Computed values

With r2SCAN, we obtain for Sc2Rh3Si in R-3m an electrons per atom (filled shells, Sc 3d) of 1.7, a band centre from the Fermi level (filled shells, Sc 3d) of -2.41 eV, an electrons per atom (filled shells, Rh 4d) of 8.4, a band centre from the Fermi level (filled shells, Rh 4d) of -2.91 eV, an electrons per atom (filled shells, Si 3p) of 2.9 and a band centre from the Fermi level (filled shells, Si 3p) of -4.16 eV. With r2SCAN, we obtain for Sr2In3Ge in Cm, No. 8 an electrons per atom (filled shells, In 5s) of 1.3, a band centre from the Fermi level (filled shells, In 5s) of -5.53 eV, an electrons per atom (filled shells, In 5p) of 2.3, a band centre from the Fermi level (filled shells, In 5p) of -2.54 eV, an electrons per atom (filled shells, Ge 4s) of 1.5 and a band centre from the Fermi level (filled shells, Ge 4s) of -8.30 eV.